DFT results

formula & space group & case & functional & remark & result \\
\hline
AgIn(SeO$_4$)$_2$ & C2/m, monoclinic & positive charge carriers (holes) & r2SCAN+SOC & The undoped crystal's own electrons and holes change the coefficient by 10 μV/K or more up to 10¹⁸ per cm³ at 900 K, and the second set's often at heavier doping and lower temperature too. Those values hang on the gap, and on giving electrons and holes the same relaxation time. r2SCAN usually makes a gap too narrow. HSE06 gives these bands a gap of 2.76 eV; The holes are so heavy that they may hop rather than move in bands, which the calculation assumes & thermoelectric power at 600 K and a carrier density of 1e+18 cm⁻³ 794 μV K⁻¹; thermoelectric power at 600 K and a carrier density of 1e+19 cm⁻³ 596 μV K⁻¹; thermoelectric power at 600 K and a carrier density of 1e+20 cm⁻³ 397 μV K⁻¹; thermoelectric power at 600 K and a carrier density of 1e+21 cm⁻³ 195 μV K⁻¹ \\
zirconium tin oxide (ZrSnO$_3$) & R-3, rhombohedral & n-type conduction & HSE06+SOC & - & thermoelectric power at 600 K and a carrier density of 1e+18 cm⁻³ -768 μV K⁻¹; thermoelectric power at 600 K and a carrier density of 1e+19 cm⁻³ -570 μV K⁻¹; thermoelectric power at 600 K and a carrier density of 1e+20 cm⁻³ -371 μV K⁻¹; thermoelectric power at 600 K and a carrier density of 1e+21 cm⁻³ -172 μV K⁻¹ \\
Ba2SiN2 & Cmce & holes & r2SCAN+SOC & The undoped crystal's own electrons and holes change the coefficient by 10 μV/K or more up to 10²⁰ per cm³ at 300 K, up to 10²⁰ at 600 K and up to 10²¹ at 900 K, and the second set's often at heavier doping and lower temperature too. Those values, of which some even have their sign reversed, hang on the overlap, and on giving electrons and holes the same relaxation time. r2SCAN can close a real gap & thermoelectric power at 600 K and a carrier density of 1e+18 cm⁻³ -4 μV K⁻¹; thermoelectric power at 600 K and a carrier density of 1e+19 cm⁻³ -1 μV K⁻¹; thermoelectric power at 600 K and a carrier density of 1e+20 cm⁻³ 25 μV K⁻¹; thermoelectric power at 600 K and a carrier density of 1e+21 cm⁻³ 27 μV K⁻¹ \\
TmCuGe & P63/mmc & holes & DFT-HSE06 & - & thermoelectric power at 600 K and a carrier density of 1e+18 cm⁻³ -21 μV K⁻¹; thermoelectric power at 600 K and a carrier density of 1e+19 cm⁻³ -21 μV K⁻¹; thermoelectric power at 600 K and a carrier density of 1e+20 cm⁻³ -20 μV K⁻¹; thermoelectric power at 600 K and a carrier density of 1e+21 cm⁻³ -13 μV K⁻¹ \\
Ga$_3$AsTeSe$_2$ & Cm, monoclinic & n-type conduction & HSE06+SOC & - & thermoelectric power at 600 K and a carrier density of 1e+18 cm⁻³ -329 μV K⁻¹; thermoelectric power at 600 K and a carrier density of 1e+19 cm⁻³ -153 μV K⁻¹; thermoelectric power at 600 K and a carrier density of 1e+20 cm⁻³ -77 μV K⁻¹ \\
Bi3SbTe6 & R-3m & holes & HSE06+SOC & - & thermoelectric power at 600 K and a carrier density of 1e+18 cm⁻³ 36 μV K⁻¹; thermoelectric power at 600 K and a carrier density of 1e+19 cm⁻³ 126 μV K⁻¹; thermoelectric power at 600 K and a carrier density of 1e+20 cm⁻³ 175 μV K⁻¹; thermoelectric power at 600 K and a carrier density of 1e+21 cm⁻³ 55 μV K⁻¹ \\
LaInTeO$_6$ & P-31c, trigonal & positive charge carriers (holes) & HSE06+SOC & The holes are so heavy that they may hop rather than move in bands, which the calculation assumes & thermoelectric power at 600 K and a carrier density of 1e+18 cm⁻³ 847 μV K⁻¹; thermoelectric power at 600 K and a carrier density of 1e+19 cm⁻³ 649 μV K⁻¹; thermoelectric power at 600 K and a carrier density of 1e+20 cm⁻³ 450 μV K⁻¹; thermoelectric power at 600 K and a carrier density of 1e+21 cm⁻³ 253 μV K⁻¹ \\
yttrium gallium sulfide (Y$_3$GaS$_6$) & Cmc2$_1$, orthorhombic & n-type conduction & r2SCAN+SOC & - & thermoelectric power at 600 K and a carrier density of 1e+18 cm⁻³ -683 μV K⁻¹; thermoelectric power at 600 K and a carrier density of 1e+19 cm⁻³ -484 μV K⁻¹; thermoelectric power at 600 K and a carrier density of 1e+20 cm⁻³ -289 μV K⁻¹; thermoelectric power at 600 K and a carrier density of 1e+21 cm⁻³ -109 μV K⁻¹ \\
GeAsS & Pnna & electrons & r2SCAN+SOC & - & thermoelectric power at 600 K and a carrier density of 1e+18 cm⁻³ -652 μV K⁻¹; thermoelectric power at 600 K and a carrier density of 1e+19 cm⁻³ -455 μV K⁻¹; thermoelectric power at 600 K and a carrier density of 1e+20 cm⁻³ -264 μV K⁻¹; thermoelectric power at 600 K and a carrier density of 1e+21 cm⁻³ -102 μV K⁻¹ \\
AgTaO3 & P4/mbm & holes & HSE06+SOC & - & thermoelectric power at 600 K and a carrier density of 1e+18 cm⁻³ 758 μV K⁻¹; thermoelectric power at 600 K and a carrier density of 1e+19 cm⁻³ 560 μV K⁻¹; thermoelectric power at 600 K and a carrier density of 1e+20 cm⁻³ 369 μV K⁻¹; thermoelectric power at 600 K and a carrier density of 1e+21 cm⁻³ 214 μV K⁻¹ \\
Rb$_2$Be$_2$Si$_2$O$_7$ & Pnn2, orthorhombic & n-type conduction & r2SCAN+SOC & - & thermoelectric power at 600 K and a carrier density of 1e+18 cm⁻³ -494 μV K⁻¹; thermoelectric power at 600 K and a carrier density of 1e+19 cm⁻³ -298 μV K⁻¹; thermoelectric power at 600 K and a carrier density of 1e+20 cm⁻³ -124 μV K⁻¹ \\
Mo3Te2S4 & P3m1 & holes & r2SCAN+SOC & The undoped crystal's own electrons and holes change the coefficient by 10 μV/K or more up to 10²⁰ per cm³ at 300 K, up to 10²¹ at 600 K and up to 10²¹ at 900 K, and the second set's often at heavier doping and lower temperature too. Those values, of which some even have their sign reversed, hang on the overlap, and on giving electrons and holes the same relaxation time. r2SCAN can close a real gap. HSE06 gives these bands no gap & thermoelectric power at 600 K and a carrier density of 1e+18 cm⁻³ 0 μV K⁻¹; thermoelectric power at 600 K and a carrier density of 1e+19 cm⁻³ 1 μV K⁻¹; thermoelectric power at 600 K and a carrier density of 1e+20 cm⁻³ 12 μV K⁻¹; thermoelectric power at 600 K and a carrier density of 1e+21 cm⁻³ 37 μV K⁻¹ \\